DFT results

Crystal	Case	Theory	Energy of the optimised cation relative to the vertically ionised molecule [eV]	E(anion, optimized) − E(anion, neutral geometry) [eV]
gaseous PbCl	name: lead monochloride	ωB97M-V//ωB97X-D3(BJ)	-0.08	-0.13